First-principles data

[an optimally tuned hybrid (PBE-based)] AlAsO₄ (aluminium arsenate) (Cmmm): tuned short-range exact-exchange admixture = 26.9 %, quadratic spread of the Wannier function used to tune the functional = 0.76 Å²
[an optimally tuned hybrid (PBE-based)] GaGeSe (R3̄m): tuned short-range exact-exchange admixture = 26.3 %, quadratic spread of the Wannier function used to tune the functional = 2.36 Å²
[an optimally tuned hybrid (PBE-based)] LaTeCl (P4/nmm): tuned short-range exact-exchange admixture = 31.8 %, quadratic spread of the Wannier function used to tune the functional = 3.54 Å²
[an optimally tuned hybrid (PBE-based)] WN₂ (tungsten dinitride) (P6̄m2): tuned short-range exact-exchange admixture = 6.1 %, quadratic spread of the Wannier function used to tune the functional = 3.96 Å²
[an optimally tuned hybrid (PBE-based)] Sc2Mo3O12 (Pbcn): tuned short-range exact-exchange admixture = 24.8 %, quadratic spread of the Wannier function used to tune the functional = 1.07 Å²
[an optimally tuned hybrid (PBE-based)] BiScS3 (Pnma): tuned short-range exact-exchange admixture = 21.1 %, quadratic spread of the Wannier function used to tune the functional = 3.15 Å²
[an optimally tuned hybrid (PBE-based)] ScNb3O6 (P6322): tuned short-range exact-exchange admixture = 12.8 %, quadratic spread of the Wannier function used to tune the functional = 5.48 Å²
[an optimally tuned hybrid (PBE-based)] Ta₂Sc₂SrBa₃O₁₂ (Pn3̄m): tuned short-range exact-exchange admixture = 24.5 %, quadratic spread of the Wannier function used to tune the functional = 1.42 Å²
[an optimally tuned hybrid (PBE-based, from HSE06's permittivity)] Zn₂CdO₃ (Imm2), permittivity: HSE06: tuned short-range exact-exchange admixture = 23.9 %, quadratic spread of the Wannier function used to tune the functional = 1.65 Å²
[an optimally tuned hybrid (PBE-based)] Bi₂OS₂ (P4/nmm): tuned short-range exact-exchange admixture = 22.9 %, quadratic spread of the Wannier function used to tune the functional = 2.80 Å²
[an optimally tuned hybrid (PBE-based)] Pb₃O₂Br₂ (Pnma): tuned short-range exact-exchange admixture = 40.4 %, quadratic spread of the Wannier function used to tune the functional = 2.30 Å²
[an optimally tuned hybrid (PBE-based)] CdZn₃C₄N₈ (I4̄2m): tuned short-range exact-exchange admixture = 30.7 %, quadratic spread of the Wannier function used to tune the functional = 1.18 Å²